Computed values

Task: estimate the r2SCAN+rVV10 result for HgMoN2 [P63mc].
Answer: net magnetic moment μ 0.00 μB per atom

Task: estimate the DFT-HSE06 result for cubic ordered Mg₀.₂₅Cd₀.₇₅S [P4̄3m].
Answer: calculated band gap 2.65 eV

Q: What does r2SCAN+U give for calcite-type VBO3 [R-3c]?
A: The mass density is 4.05 g/cm^3 and the energy relative to competing phases is -41 meV/atom.

Q: What does DFT-HSE06 give for monoclinic Y₂Te₄O₁₁ [C2/c]?
A: The calculated band gap is 4.73 eV.

Q: What does DFT-PBEsol give for rutile-type RhO₂?
A: The V/N is 10.2 Å^3/atom.

Task: estimate the DFT-r2SCAN result for Sc6Ru5 [Immm].
Answer: ΔHf -0.50 eV atom⁻¹

Task: estimate the DFT-r2SCAN result for Mn6Co5Ge [P3m1].
Answer: ΔHf -0.19 eV atom⁻¹

Q: What does HSEsol give for tetragonal Zn₇Sn₈BiAs₁₆ [I4̄]?
A: The calculated band gap is 0.00 eV.

Q: What does r2SCAN+rVV10 give for Cr3Si-type Mo₃Os?
A: The net magnetic moment μ is 0.00 μB per atom.

Q: What does DFT-r2SCAN give for trigonal LaGaTeO₆ [P3̄1c]?
A: The modulus of elasticity in shear is 60 GPa and the elastic modulus (E) is 158 GPa.

Task: estimate the DFT-r2SCAN result for monoclinic Ni₃Sn₄(001) surface [C2/m] (no spin).
Answer: workfunction 4.37 eV

Task: estimate the r2SCAN+rVV10 result for monoclinic Sr₂Zn₂As₃(010) surface [C2/m].
Answer: ionization energy (IE) calculated with a semilocal XC functional 3.43 eV and electron affinity (semilocal DFT) 3.08 eV

Q: What does r2SCAN+rVV10 give for cubic Tb₄Rh₇Sb₆ [Im3̄m]?
A: The mass density is 10.48 g/cm^3, the energy relative to competing phases is -42 meV/atom and the density of states at the Fermi energy is 0.47 per eV per atom.

Task: estimate the r2SCAN+rVV10 result for hexagonal CaZnSi [P6₃/mmc].
Answer: net magnetic moment μ 0.00 μB per atom

Task: estimate the DFT-r2SCAN result for inverse spinel CuCo₂O₄ [Imma].
Answer: mass density 6.07 g/cm^3, energy relative to competing phases 81 meV/atom and cohesion energy 4.64 eV atom⁻¹

Task: estimate the DFT-r2SCAN result for tetragonal CsPt₄Ge₄ [I4/m].
Answer: bulk modulus B 99 GPa

Q: What does DFT-r2SCAN give for tetragonal BaMnCuAs₂(103) surface [P4/nmm]?
A: The workfunction is 3.78 eV.

Task: estimate the DFT-HSE06 result for SrAu2SnSe4 [I222].
Answer: V/N 29.6 Å^3/atom

Task: estimate the r2SCANh result for rhombohedral Ca₁₂Bi₇Ge₁₂SbO₄₈ [R3̄] (remark: with spin-orbit coupling).
Answer: energy relative to competing phases 63 meV/atom

Q: What does r2SCAN+rVV10 give for tetragonal In₄SbSe₃ [I4/mmm]?
A: The mass density is 6.69 g/cm^3, the energy relative to competing phases is 63 meV/atom, the cohesion energy is 3.16 eV atom⁻¹ and the density of states at the Fermi energy is 0.34 per eV per atom.

Q: What does r2SCAN+rVV10 give for orthorhombic CuHgInTe₃ [C222]?
A: The ΔHf is -0.27 eV atom⁻¹.

Q: What does DFT-HSE06 give for AlSiTe [R-3m]?
A: The net magnetic moment μ is 0.00 μB per atom.

Q: What does r2SCANh give for Cu16Cd8Si7CSe24S8 [Cm]?
A: The calculated band gap is 1.46 eV.

Q: What does DFT-r2SCAN give for La2TaN3 [C2/c]?
A: The elongation of the crystal's equilibrium form is 1.02, the Wulff shape flatness is 1.04, the dominant facet family's share of the equilibrium crystal shape (ECS) area is 19 %, the mean surface energy of the equilibrium morphology is 1.158 J m-2, the formation energy at a particle size of 5 nm is -1.357 eV atom⁻¹ and the sphericity of the equilibrium crystal shape is 0.93.

Q: What does DFT-r2SCAN give for cubic MgZrNi₄ [F4̄3m]?
A: The ΔHf is -0.38 eV atom⁻¹.

Q: What does r2SCAN+rVV10 give for orthorhombic Mg₄Hg₁₁VS₁₆ [Fmm2]?
A: The bulk modulus B is 59 GPa.

Q: What does r2SCAN with spin-orbit coupling give for cubic AcAlO₃ [Pm3̄m]?
A: The r2SCAN valence-band split-off energy is 0.428 eV, the r²SCAN spin-splitting energy ΔE at the VBM is 0.000 meV, the coefficient of the k-linear term in the valence-band-edge spin splitting calculated with r2SCAN is 0.00 eV Å, the r2SCAN Rashba fraction of the VBM spin texture is 0.00 % and the CBM spin splitting (r2SCAN) is 0.000 meV.

Task: estimate the DFT-r2SCAN result for rhombohedral SrHfSb₂(101̄4) surface [R3̄m].
Answer: workfunction 3.86 eV

Task: estimate the r2SCAN+D4 result for rhombohedral SbAs [R3m].
Answer: modulus of elasticity in shear 29 GPa and elastic modulus (E) 71 GPa

Q: What does r2SCAN+rVV10 give for monoclinic TaTeS [P2₁/m]?
A: The calculated band gap is 0.00 eV.

Q: What does r2SCANh give for triclinic Sr₃AgZr₄(AsO₄)₈ [P1] (remark: the magnetic order is undecided)?
A: The net magnetic moment μ is 0.02 μB per atom.

Q: What does DFT-r2SCAN give for monoclinic Ca₂Mn₃O₈ [C2/m]?
A: The energy to create one oxygen vacancy on a crystal facet is 2.13 eV.